{"formula": "Hf2WAl3", "sg": "R-3m", "xc": "PBEsol", "ab-plane ρ × λ [10⁻¹⁶ Ω m²]": 18.54, "c-axis resistivity scaling figure of merit (ρ0λ) [10⁻¹⁶ Ω m²]": 9.860, "νH": 0.233, "polycrystalline longitudinal sound velocity [km s⁻¹]": 5.312, "transverse wave speed cT in a polycrystalline solid [km s⁻¹]": 3.135, "elastic Debye temperature θD [K]": 400.6}
{"formula": "β-cristobalite SiO2", "sg": "I-42d", "case": "+1.5% shear strain between [110] and [001]", "xc": "TPSS", "E_strain [meV per atom]": 0.298, "shear stress τ [GPa]": 0.438}